Simulation summary

the gas-phase dissociation GeHFCl⁻ → GeHCl⁻ + F by ωB97M-V//ωB97X-D3(BJ) (remark: not checked against measurements) -> 0 K dissociation energy 5.39 eV
gas-phase dissociation Te(SiMe3)F⁺ → TeF⁺ + SiMe3 by ωB97M-V//ωB97X-D3(BJ) (remark: not checked against measurements) -> 0 K dissociation energy 4.10 eV
MoO(NH<sub>2</sub>)⁻ + NH<sub>2</sub> dissociation channel of gas-phase MoO(NH<sub>2</sub>)<sub>2</sub>⁻ by ωB97M-V//ωB97X-D3(BJ) (remark: not checked against measurements) -> 0 K dissociation energy 3.67 eV
gas-phase dissociation Al(OEt)3⁺ → Al(OEt)2⁺ (rearranged) + OEt by ωB97M-V//ωB97X-D3(BJ) (remark: not checked against measurements; a structure keeps a stray imaginary mode) -> 0 K dissociation energy 2.13 eV
gas-phase dissociation Me-amd⁻ → CH3NCNCH3⁻ + CH3, parent molecule: the neutral radical of the N,N'-dimethylacetamidinato ligand by ωB97M-V//ωB97X-D3(BJ) (remark: not checked against measurements) -> 0 K dissociation energy 3.43 eV
gas-phase dissociation InMe(acac)⁺ → InMe⁺ + acac, acac: acetylacetonato by ωB97M-V//ωB97X-D3(BJ) (remark: not checked against measurements) -> 0 K dissociation energy 4.03 eV
MgCl⁺ formation via neutral loss of NCO from MgCl(NCO)⁺ in the gas phase by ωB97M-V//ωB97X-D3(BJ) (remark: not checked against measurements) -> 0 K dissociation energy 1.85 eV
gas-phase dissociation RuCpCl⁺ → RuCl⁺ + Cp by ωB97M-V//ωB97X-D3(BJ) (remark: not checked against measurements; unsure, as CCSD(T) disagrees) -> 0 K dissociation energy 4.74 eV
gas-phase dissociation GaMe(NCO)⁻ → Ga(NCO)⁻ + CH3 by ωB97M-V//ωB97X-D3(BJ) (remark: not checked against measurements) -> 0 K dissociation energy 2.56 eV
the gas-phase dissociation SiClBrI⁻ → SiClBr⁻ + I by ωB97M-V//ωB97X-D3(BJ) (remark: not checked against measurements) -> 0 K dissociation energy 3.21 eV
the gas-phase dissociation GaH3(NCMe)⁻ → GaH2(NCMe) + H⁻, NCMe: acetonitrile by ωB97M-V//ωB97X-D3(BJ) (remark: not checked against measurements) -> 0 K dissociation energy 2.92 eV
CoH⁺ formation via neutral loss of CO from CoH(CO)⁺ in the gas phase by ωB97M-V//ωB97X-D3(BJ) (remark: not checked against measurements; a ground state's spin is unsure) -> 0 K dissociation energy 1.17 eV
the gas-phase dissociation CoF(CO)⁻ → Co(CO)⁻ + F by ωB97M-V//ωB97X-D3(BJ) (remark: not checked against measurements; spin-contaminated) -> 0 K dissociation energy 6.34 eV
unimolecular decomposition AsO(OH)⁻ → O + As(OH)⁻ in vacuum by ωB97M-V//ωB97X-D3(BJ) (remark: not checked against measurements) -> 0 K dissociation energy 5.66 eV
the gas-phase dissociation Mo(CO)3(CNMe)⁻ → Mo(CO)3⁻ + CNMe, CNMe: methyl isocyanide by ωB97M-V//ωB97X-D3(BJ) (remark: not checked against measurements) -> 0 K dissociation energy 1.63 eV
unimolecular decomposition HfCl<sub>3</sub>(NH<sub>3</sub>)⁻ → Cl + HfCl<sub>2</sub>(NH<sub>3</sub>)⁻ in vacuum by ωB97M-V//ωB97X-D3(BJ) (remark: not checked against measurements) -> 0 K dissociation energy 5.68 eV
gas-phase dissociation Si(vinyl)F2⁺ → Si(vinyl)F⁺ + F by ωB97M-V//ωB97X-D3(BJ) (remark: not checked against measurements) -> 0 K dissociation energy 6.30 eV
gas-phase dissociation RuCpMe(CO)2⁻ → RuMe(CO)2⁻ + Cp by ωB97M-V//ωB97X-D3(BJ) (remark: not checked against measurements) -> 0 K dissociation energy 2.50 eV
reaction AsI<sub>2</sub>⁺(g) → AsI(g) + I⁺(g) by ωB97M-V//ωB97X-D3(BJ) (remark: not checked against measurements) -> 0 K dissociation energy 4.07 eV
Ir(OH)⁺ formation via neutral loss of OH from Ir(OH)<sub>2</sub>⁺ in the gas phase by ωB97M-V//ωB97X-D3(BJ) (remark: not checked against measurements) -> 0 K dissociation energy 3.99 eV
gas-phase dissociation ZnMe(SMe)⁺ → Zn(SMe)⁺ + CH3 by ωB97M-V//ωB97X-D3(BJ) (remark: not checked against measurements) -> 0 K dissociation energy 2.35 eV
gas-phase elimination of atomic chlorine from FeCl<sub>2</sub>(CO)<sub>3</sub>⁺ yielding FeCl(CO)<sub>3</sub>⁺ by ωB97M-V//ωB97X-D3(BJ) (remark: not checked against measurements; a ground state's spin is unsure) -> 0 K dissociation energy 1.67 eV
the gas-phase dissociation InEt2⁻ → InEt + C2H5⁻ by ωB97M-V//ωB97X-D3(BJ) (remark: not checked against measurements) -> 0 K dissociation energy 2.45 eV
gas-phase fragmentation of the MoHCl<sub>3</sub>⁻ anion to Cl⁻ and neutral MoHCl<sub>2</sub> by ωB97M-V//ωB97X-D3(BJ) (remark: not checked against measurements) -> 0 K dissociation energy 2.80 eV
the gas-phase dissociation ZrH3(SH)⁺ (rearranged) → ZrH3⁺ + SH by ωB97M-V//ωB97X-D3(BJ) (remark: not checked against measurements) -> 0 K dissociation energy 3.31 eV
Ru(C<sub>4</sub>H<sub>6</sub>)⁻ + C<sub>6</sub>H<sub>6</sub> dissociation channel of gas-phase Ru(C<sub>6</sub>H<sub>6</sub>)(C<sub>4</sub>H<sub>6</sub>)⁻, ligand: butadiene by ωB97M-V//ωB97X-D3(BJ) (remark: not checked against measurements; the ion is at best metastable) -> 0 K dissociation energy 2.08 eV
gas-phase dissociation BH2(NEt2)⁺ → BH2 + NEt2⁺ (rearranged) by ωB97M-V//ωB97X-D3(BJ) (remark: not checked against measurements) -> 0 K dissociation energy 1.84 eV
gas-phase dissociation TaO(OMe)3⁻ → Ta(OMe)3 + O⁻ by ωB97M-V//ωB97X-D3(BJ) (remark: not checked against measurements; the ion is at best metastable) -> 0 K dissociation energy 6.04 eV
the gas-phase dissociation AuMe(CO)⁺ → AuMe⁺ + CO by ωB97M-V//ωB97X-D3(BJ) (remark: not checked against measurements) -> 0 K dissociation energy 1.49 eV
gas-phase dissociation MoEt⁺ (rearranged) → Mo⁺ + C2H5 by ωB97M-V//ωB97X-D3(BJ) (remark: not checked against measurements) -> 0 K dissociation energy 2.24 eV
the gas-phase dissociation IrO2H2⁻ → Ir(O)H2⁻ + O by ωB97M-V//ωB97X-D3(BJ) (remark: not checked against measurements; a ground state's spin is unsure) -> 0 K dissociation energy 4.30 eV
gas-phase fragmentation of the ScI<sub>2</sub>⁻ anion to I⁻ and neutral ScI by ωB97M-V//ωB97X-D3(BJ) (remark: not checked against measurements; spin-contaminated; a ground state's spin is unsure) -> 0 K dissociation energy 2.44 eV